Formula  Functional  Linear-in-k spin-splitting parameter of the conduction band edge from HSE06 [eV Å]  Rashba-like share of the spin pattern at the bottom of the conduction band (HSE06 hybrid functional) [%]  Fraction of the CBM spin texture along a single axis (HSE06) [%]  Overall proportion of CBM spin polarization along one axis from HSE06 [%]  Valence-band-edge valley splitting calculated with HSE06 [meV]  Difference between the minimum direct gap and the fundamental gap (HSE06+SOC) [eV]
sulvanite copper niobium sulfide  HSE06 with spin-orbit coupling  0.07  0.00  50  33  0.000  0.54